Task: estimate the PBE result for the (10-10) surface of TaTiB2 (R-3m) (3.7 Å film).
Answer: density of states within about 0.2 eV of the Fermi energy 0.656 states/eV per atom